Calculated properties

AlInN2 in P-4m2, +3% uniaxial strain along [100]; PET-OMat-S (machine-learned potential); mean atomic volume: 13.3 A^3/atom
CaCu2As2 in P-3m1; PET-OMat-S (machine-learned potential) (remark: doubtful: the cell is unstable against strain in DFT); arithmetic mean of the Voigt and Reuss shear moduli: 25.69 GPa; modulus of elasticity (Hill average): 67.69 GPa; elastic stiffness constant C$_{11}$: 110.4 GPa; elastic stiffness constant C$_{12}$: 48.57 GPa; elastic stiffness constant C$_{13}$: 37.75 GPa; elastic stiffness constant C$_{33}$: 92.31 GPa